{"compound": "α-Cr₂Ti", "system": "isolated As solute atom", "method": "r²SCAN", "Ti-site substitutional solution enthalpy of As [eV]": 0.77, "solution energy of As on the Ti site at saturation [eV]": 3.72, "change in supercell volume on replacing one titanium atom with arsenic [Å^3]": -3.1}